## La2Co2S5 (lanthanum cobalt sulfide) (space group P-4m2)
r2SCAN+rVV10 results
maximum local magnetic moment: 2.27 Bohr magnetons
Js: 0.00 T
abs((N_↑ − N_↓)/(N_↑ + N_↓)) at EF: 0.00 %
FM stabilisation energy against the most favourable competing order: -160 meV per magnetic atom

## intermetallic CaMgCoNi3 (space group R3m)
DFT-PBEsol results
remark: the magnetic order is undecided
maximum local magnetic moment: 1.42 Bohr magnetons
Js: 0.33 T
abs((N_↑ − N_↓)/(N_↑ + N_↓)) at EF: 57 %
FM stabilisation energy against the most favourable competing order: 3 meV per magnetic atom

## intermetallic Mn2Al9 (space group C2/m)
DFT-r2SCAN results
maximum local magnetic moment: 2.27 Bohr magnetons
Js: 0.00 T
abs((N_↑ − N_↓)/(N_↑ + N_↓)) at EF: 0.00 %
FM stabilisation energy against the most favourable competing order: -99 meV per magnetic atom

## Ir4Ge3 (iridium germanide) (space group I4/mmm)
DFT-r2SCAN results
remark: the magnetic order is undecided
maximum local magnetic moment: 0.59 Bohr magnetons
Js: 0.14 T
abs((N_↑ − N_↓)/(N_↑ + N_↓)) at EF: 4 %
FM stabilisation energy against the most favourable competing order: 2 meV per magnetic atom

## Ba2CuSe3 (space group Pnma)
DFT-r2SCAN results
remark: the magnetic order is undecided
maximum local magnetic moment: 0.19 Bohr magnetons
Js: 0.00 T
abs((N_↑ − N_↓)/(N_↑ + N_↓)) at EF: 0.00 %
FM stabilisation energy against the most favourable competing order: -5 meV per magnetic atom

## Cu8Cr4Ge7O24 (space group P2/m)
r2SCAN+U results
maximum local magnetic moment: 2.39 Bohr magnetons
Js: 0.00 T
FM stabilisation energy against the most favourable competing order: -46 meV per magnetic atom

## Ca3MoO5 (space group C2/c)
DFT-r2SCAN results
maximum local magnetic moment: 0.99 Bohr magnetons
Js: 0.00 T
FM stabilisation energy against the most favourable competing order: -54 meV per magnetic atom

## CuAlSnF7 (copper aluminum tin fluoride) (space group P4/nmm)
r2SCAN+rVV10 results
maximum local magnetic moment: 0.69 Bohr magnetons
Js: 0.00 T
FM stabilisation energy against the most favourable competing order: -138 meV per magnetic atom

## Cu2VO5 (copper vanadium oxide) (space group P-1)
DFT-HSE06 results
maximum local magnetic moment: 1.07 Bohr magnetons
Js: 0.00 T
FM stabilisation energy against the most favourable competing order: -18 meV per magnetic atom

## intermetallic LuFe2Zn4 (space group I4/mmm)
DFT-r2SCAN results
remark: the magnetic order is undecided
maximum local magnetic moment: 2.78 Bohr magnetons
Js: 0.55 T
abs((N_↑ − N_↓)/(N_↑ + N_↓)) at EF: 49 %
FM stabilisation energy against the most favourable competing order: 0.6 meV per magnetic atom

## intermetallic MoMnRu6 (space group P-6m2)
DFT-r2SCAN results
maximum local magnetic moment: 3.27 Bohr magnetons
Js: 0.14 T
abs((N_↑ − N_↓)/(N_↑ + N_↓)) at EF: 6 %
FM stabilisation energy against the most favourable competing order: 22 meV per magnetic atom

## CuZnNiO3 (copper zinc nickel oxide) (space group C2)
r2SCAN+U results
maximum local magnetic moment: 1.65 Bohr magnetons
Js: 0.00 T